First-principles data

formula, symmetry, system, functional, remark, result
"calcium- and hafnium-codoped wurtzite GaN, with 8.33% and 8.33% of cation sites occupied, respectively", -, "(0001) film, biaxial strain ε = -2%, one quasi-random cation arrangement in a Ga₄₀Ca₄Hf₄N₄₈ cell", DFT (PBEsol), not checked against measurements, "static k value perpendicular to the c-axis at fixed strain 10.49; low-frequency dielectric constant for E ∥ c, clamped cell 12.59"
gas-phase reaction RuCp2 + C6H5OH → Ru(OC6H5)Cp + CpH, -, "second reactant: a molecular model of a phenolic hydroxyl; surface modeled: an oxidised carbon mask, or a resist", ωB97M-V//ωB97X-D3(BJ), not checked against measurements; the saddle lies below the separated products, H(TS) − H(separated reactants) at 298 K on the singlet (S = 0) surface 188.3 kJ mol⁻¹
one Pd adatom on free-standing 1L 1H-MoS₂ with one substitutional Nb (Nb_Mo), -, "initial adsorption site, periodic layer of 81 atoms per supercell", HSE06+rVV10 on r2SCAN+rVV10 geometries, -, "HOMO energy relative to the vacuum level on the atom's side -6.13 eV; LUMO level, with the atom-side vacuum level as zero -5.45 eV"
Ta(110) with adsorbed CO and no other surface species or termination layer, -, "not dissociated, surface concentration 0.81E14 cm-2", r2SCAN+rVV10, -, d_min(O_ads-Ta_surf) 2.22 Å; d_min(C_ads-Ta_surf) 2.02 Å; largest adsorption-induced change in C-O bond length 0.230 Å
alpha-quartz SiO₂, -, "complex of boron replacing silicon and interstitial copper, charge -1, spin 1/2, about C2 symmetry, nucleus: Cu with 2 O at 2.07 Å and 1 Si at 2.34 Å, part of the defect and with the most spin", PBEsol on HSE06 geometries, this charge is never the stable one, ∫(ρ↑ − ρ↓) dV over the atom's Voronoi cell 0.333 electrons
isolated neutral Cd–Xe atom pair, -, "lowest-lying state found, central collision (b = 0), energy in the centre-of-mass frame", scalar-relativistic r2SCAN, not checked against measurements, minimum internuclear distance at a collision energy of 1000 eV 0.734 Å; minimum internuclear distance at a collision energy of 3000 eV 0.529 Å
the reaction Pt(CH2CHCH2)2* → Pt(CH2CHCH2)(CH2CHCH)* + H* on Si-terminated PtSi(011) (axes b < a < c), -, -, harmonic transition-state theory on r2SCAN+rVV10//rev-vdW-DF2, "the same calculation in rev-vdW-DF2 missed its lab check on barriers; the barrier may be too low, as DFT didn't follow the whole path", "base-10 logarithm of the forward reaction rate constant in s⁻¹ at 200 °C 3.3; base-10 logarithm of the forward reaction rate constant in s⁻¹ at 300 °C 4.9; base-10 logarithm of the forward reaction rate constant in s⁻¹ at 400 °C 6.0; common logarithm of the rate constant of the back reaction in s⁻¹ per site, at 300 °C and unit coverages 0.6; log10 of the fraction of gas-phase collisions with the surface that lead to reaction at 300 °C 0.0"
c-Si, -, "complex of a gallium substitutional and interstitial iron, charge +1, spin 2, about Cs symmetry, nucleus: Si with 3 Si at 2.35 to 2.40 Å, 1 Ga at 2.49 Å and 1 Fe at 2.62 Å, 2.62 Å from the atom with the most spin, mean of 2 alike", r2SCAN on HSE06 geometries, -, ∫(ρ↑ − ρ↓) dV over the atom's Voronoi cell 0.089 electrons
m-HfO₂, -, "nickel replacing hafnium, charge 0, spin 1, about C1 symmetry, nucleus: Ni with 6 O at 1.86 to 2.18 Å, part of the defect and with the most spin", PBEsol on HSE06 geometries, not checked against measurements; the ground state is unsure; not a gapped ground state in this method, nuclear quadrupole coupling constant e²qQ/h of ⁶¹Ni -24.3 MHz
polar orthorhombic ZrO₂ (space group 29) with a cation-site Ce fraction of 6.25%, -, "(001) film, equibiaxial strain +1%, one SQS realization (Zr₃₀Ce₂O₆₄), lowest unconstrained path found for polarization switching in 32 f.u.", r2SCAN+rVV10, not checked against measurements, "energy barrier to polarisation reversal, ΔEb 32.4 meV per formula unit"
Al(acac)Cl adsorbed on Al-terminated θ-CuAl2(001), -, acac: acetylacetonate, rev-vdW-DF2, the surface itself rearranges, "total net Bader charge summed over the adsorbate atoms -2.07 e; adsorbate-induced work function change, one adsorbate per 1.46 nm² 0.20 eV; highest-frequency harmonic mode of the adsorbate 3069 cm⁻¹"
V_O in amorphous In-Zn-O (In:Zn = 1:1 at. ratio), -, realization no. 1 of the 162-atom cell, DD-PBE0 + transition-state theory with r2SCAN prefactors, a learned potential made the glass; not checked against measurements; corrected for the glass's own relaxation, "log10 D (cm²/s) at 100 °C, q = +2 -16.4; log10 D (cm²/s) at 200 °C, q = +2 -13.2; log10 D (cm²/s) at 300 °C, q = +2 -11.2; log10 D (cm²/s) at 400 °C, q = +2 -9.8"
amorphous In-Ga-Zn oxide (In:Ga:Zn = 1:2:1), -, "O atom (bonded to 1 In, 1 Ga and 1 Zn; 2.52 Å from the defect) at an O vacancy holding one H (charge +1; as H on metal; the missing O was bonded to 1 In and 2 Ga; nearest metals Ga at 1.9 Å, In at 2.0 Å, Ga at 2.9 Å, In at 3.1 Å and Zn at 3.3 Å)", LAK on r2SCAN geometries, such values missed their lab check; a learned potential made the glass; includes a lasting rearrangement of the glass, ¹⁷O QCC (C_Q) 5.35 MHz
gas-phase reaction Sb(OEt)3 → Sb(OH)(OEt)2 + C2H4, -, -, CCSD(T)//PBE0-D3(BJ), not checked against measurements, "molar enthalpy of reaction, Δ_rH_m, at 298 K 51.2 kJ mol⁻¹"
cubic Mo, Im3̄m, "suspended (100)-oriented film, 1.1 nm in thickness,, 7 atomic layers thick, top surface covered by an ordered hydrogen overlayer at 10.1 atoms nm⁻², T = 300 K, current ∥ [001]", RPBE on rescaled r2SCAN geometries, not checked against measurements, width-normalised ballistic conductance for a chemical potential shift of -0.2 eV 11.0 G₀/nm; width-normalised ballistic conductance for a chemical potential shift of -0.1 eV 11.8 G₀/nm; width-normalised ballistic conductance for a chemical potential shift of +0.1 eV 12.8 G₀/nm; width-normalised ballistic conductance for a chemical potential shift of +0.2 eV 12.5 G₀/nm
cubic SiC, F4̄3m, "30° Shockley partial dislocation, Burgers vector 1/6⟨112⟩, line along ⟨110⟩, glide plane (111), core structure: glide set, with its core atoms paired along the line, dipole array with cores 15 Å apart", DFT (r2SCAN), not checked against measurements, "average dislocation core energy of the C-core and Si-core dislocations, core cutoff radius b 0.393 eV/Å; average line energy of the C- and Si-terminated dislocation cores, sum of core, elastic strain and fault terms 0.959 eV/Å; prelogarithmic factor Kb²/4π 0.319 eV/Å; mean dislocation formation volume per unit length for the C and Si cores 1.2 Å³/Å"